At the GW (G0W0@PBE) level, ordered In₀.₅Al₀.₅N [No. 156] (+3% [0001] uniaxial strain) shows a calculated E_g (direct) of 1.032 eV. Measurements on In0.5Al0.5N (alloy, wurtzite, P63mc) find an optical gap of 2.56 eV (film, sputtered on sapphire, degenerate n-type 10^20-10^21 cm-3, Burstein-Moss shifted).
At the PBE0@PBE level, ordered In₁.₅Ga₀.₅O₃ [No. 146] (biaxial ε_∥ = +2%, (0001) plane) shows a calculated E_g (direct) of 3.227 eV.